## amorphous HfO2 with 6.7 OH per nm², Cl atom (bonded to Ti; accepting 3 H bonds from O; one of 3 alike) of intact adsorbed TiCl4, coverage 0.84 per nm²
PBEsol ΔSCF on r2SCAN+rVV10 geometries results
remark: its lab check passed, but had no case like this; one small patch, and a learned potential made the glass; a bond of the surface opens
Cl 2p3/2 XPS binding energy referred to the vacuum level of the surface before adsorption and calibrated to a single measured peak: 202.89 eV